Calculated properties

Task: estimate the PBE+D3(BJ) result for a sheet of TaSSe [P63mc] (1 layer).
Answer: mean nearest-neighbour (NN) spacing 2.514 Å, distance between the outermost atomic planes 3.248 Å and unit cell dimension a 3.373 Å

Q: What does PBEsol give for a Ge3C(100) slab [P-4m2] (12.7 Å thick film)?
A: The mean nearest-neighbour (NN) spacing is 2.144 Å, the separation of the film's two opposite outermost atomic planes is 12.43 Å and the minimum distance between any two atoms is 1.932 Å.

Q: What does PBEsol give for a titanium orthosilicate(100) slab [Cmmm] (15.6 Å thick film)?
A: The mean nearest-neighbour (NN) spacing is 1.794 Å, the separation of the film's two opposite outermost atomic planes is 15.05 Å and the minimum distance between any two atoms is 1.683 Å.

Q: What does PBEsol give for an ordered GaP0.8Sb0.2(100) slab [I-4m2] (5.9 Å thick film)?
A: The mean nearest-neighbour (NN) spacing is 2.375 Å, the separation of the film's two opposite outermost atomic planes is 4.885 Å and the minimum distance between any two atoms is 2.320 Å.